crystal; symmetry; case; method; remark; result
Cs2PdH2; I4/mmm; -; MACE-MPA-0 (machine-learned potential); -; bulk modulus K 15 GPa
ZrSi2; Cmcm; (100) surface, 5.5 Å film; DFT (r2SCAN); -; density of electronic states g(E) within roughly 0.2 eV on either side of the Fermi level 0.740 states/eV per atom
tetragonal Al5Rh4Ti(110) surface; No. 123; film 4.2 angstroms in thickness; hybrid DFT (HSE06); -; density of electronic states g(E) within roughly 0.2 eV on either side of the Fermi level 0.445 states/eV per atom
cubic Ba3GeO5; No. 215; -; r2SCAN+D3(BJ); -; "computed maximum bandgap in the neighbourhood of the Fermi energy 2.929 eV; computed energy gap between occupied and unoccupied states 2.929 eV"
orthorhombic CdMg2S2Se(100) surface; No. 36; film 18.5 angstroms in thickness; MACE-MPA-0+D3(BJ) (machine-learned potential); -; surface energy per unit area 0.71 J/m²
monoclinic CaOF; No. 12; substitutional chlorine on the oxygen site (Cl_O), sublattice concentration 1/8; hybrid DFT (HSE06); -; "unit cell dimension a 6.724 Å; b-axis lattice constant 3.968 Å; lattice parameter c 6.436 Å; mean shortest interatomic distance from the doping site 2.287 Å; volume change per atom 7.111 %"
stannite-type ZnCu2GeS4; -; substitutional bismuth on the zinc site (Bi_Zn), sublattice concentration 1/4; DFT-PBEsol; -; energy of substitution 2.70 eV
trigonal AlCuW; No. 151; -; BLYP; doubtful: it includes the strain energy of another functional's geometry; E_form 0.19 eV per atom
zircon-type ZrSiO4; -; substitutional rhodium on the silicon site (Rh_Si), with 12.5% rhodium; DFT (r2SCAN); -; "net spin magnetisation per cell 1 Bohr magnetons; maximum local spin moment 0.510 Bohr magnetons"
monoclinic NbTi4ZrN6; No. 10; neutral titanium vacancy defect (Vac_Ti) (site 2 of 2), 24 atoms per supercell, pure elements as reference; PET-OMat-S (machine-learned potential); -; E_form 2.75 eV
monoclinic TaSnO3(100) surface; No. 5; film 7.7 angstroms in thickness; r2SCAN+D3(BJ)-ATM; -; ionization potential (IP) 5.76 eV
rhombohedral AlInCd3O6; No. 160; neutral oxygen vacancy defect (Vac_O) (site 2 of 6), 33 atoms per supercell, pure elements as reference; r2SCAN+D3(BJ); doubtful: it includes the strain energy of another functional's geometry; E_form 2.65 eV
trigonal RhCuF6; No. 163; -; r2SCAN+D3(BJ)-ATM; -; maximum local spin moment 0.999 Bohr magnetons
diamond cubic Si(311) surface; -; d_slab = 16.4 Å, hydrogen termination; DFT-PBEsol; -; E_vac − E_CBM 3.95 eV
tetragonal Mo3Nb2; No. 123; -; PET-OMAD-S (machine-learned potential); without LO-TO splitting; top zone-centre optical mode 247 1/cm
FePtPd2Ni4; Pmmm; neutral Pt-on-Pd antisite, 32-atom cell; DFT-PBEsol; -; "average outward displacement of the defect's nearest neighbors -0.001 Å; largest host-atom relaxation distance 0.013 Å"
orthorhombic CuPt2Co2; No. 44; -; DFT (r2SCAN); -; "density of electronic states g(E) within roughly 0.2 eV on either side of the Fermi level 0.727 states/eV per atom; degree of spin polarisation around E_F -57.08 %; maximum local spin moment 2.103 Bohr magnetons"
monoclinic PbLi2GeS3Se(010) surface; No. 8; film 18.4 angstroms in thickness; SevenNet-0 (machine-learned potential); -; surface energy per unit area 0.25 J/m²
tetragonal GaLiO2(110) surface; No. 122; film 7.9 angstroms in thickness; MACE-MPA-0 (machine-learned potential); -; surface energy per unit area 1.20 J/m²
trigonal CrLiCs2Br6; No. 164; -; mBEEF; -; net spin moment 0.30 Bohr magnetons per atom
tetragonal Ru3MoV2; No. 123; neutral ruthenium vacancy defect (Va_Ru) (14-fold site), 24-atom supercell; DFT (r2SCAN); -; "average outward displacement of the defect's nearest neighbors -0.040 Å; largest host-atom relaxation distance 0.088 Å"
HgZn3Se4; P3m1; (11-20) surface, 4.1 Å film; N12; -; E_vac − E_CBM 3.35 eV
rhombohedral Nb3TaCa3N8; No. 166; neutral antisite tantalum on the niobium sublattice (Ta_Nb), 30 atoms per supercell, pure elements as reference; SCAN+rVV10; doubtful: it includes the strain energy of another functional's geometry; E_form -0.16 eV
TiPtAu; P4/nmm; (001) surface, 8.5 Å film; DFT-PBEsol; -; density of electronic states g(E) within roughly 0.2 eV on either side of the Fermi level 0.939 states/eV per atom
hexagonal Ni2Ge; No. 194; substitutional platinum on the nickel site (Pt_Ni) (14-fold site), sublattice concentration 1/24; hybrid DFT (HSE06); -; energy of substitution -0.19 eV
tetragonal PaCl4(001) surface; No. 141; film 5.6 angstroms in thickness; hybrid DFT (HSE06); -; computed E_gap 1.78 eV
monoclinic BaH2O7Br2; No. 15; neutral interstitial argon (Ar_i), 24-atom supercell; DFT (r2SCAN); -; largest host-atom relaxation distance 0.598 Å
tetragonal AgRbBr3; No. 87; neutral rubidium vacancy defect (Vac_Rb), 30-atom supercell; DFT-PBEsol; -; "average outward displacement of the defect's nearest neighbors 0.044 Å; largest host-atom relaxation distance 0.145 Å"
HfZrCSb; P63mc; neutral Sb interstitial, 32-atom cell, from the pure elements; DFT (r2SCAN); doubtful: two programs disagree under PBEsol; E_form 6.97 eV
tetragonal NiCo2Ru; No. 123; neutral interstitial oxygen (O_i), 32 atoms per supercell, pure elements as reference; DFT-PBEsol; -; E_form 0.48 eV
tetragonal Co2MgP2; No. 139; -; DFT (r2SCAN); -; "unit cell dimension a 3.725 Å; lattice parameter c 9.023 Å"
hexagonal Zn3LaMg2; No. 191; substitutional cadmium on the magnesium site (Cd_Mg), sublattice concentration 1/12; DFT (r2SCAN); -; energy of substitution -0.14 eV